Formula	Symmetry	System	Method	Result
InP	#216	ordered alloy with Ge on 1 of 8 In sites, electrically neutral F-43m cell of In7GeP8, shear loading along [11-2] on (111), fully relaxed apart from the imposed shear	DFT-r2SCAN	strain normal to the plane (at 21% shear strain) 0.2 %; strain normal to the plane (at 24.5% shear strain) -0.1 %; strain normal to the plane (at 28% shear strain) -0.5 %; strain normal to the plane (at 31.5% shear strain) -1.0 %; strain normal to the plane (at 35% shear strain) -1.4 %; strain normal to the plane (at 38.5% shear strain) -1.9 %
CdSe	#186	wurtzite-type, sheared along [2-1-10] on (0001) with the remaining stresses relaxed to zero	DFT-r2SCAN	strain normal to the plane (at 1.4% shear strain) 0.0 %; strain normal to the plane (at 3.5% shear strain) 0.0 %; strain normal to the plane (at 7% shear strain) 0.0 %; strain normal to the plane (at 10.5% shear strain) 0.0 %; strain normal to the plane (at 14% shear strain) 0.0 %; strain normal to the plane (at 17.5% shear strain) -0.1 %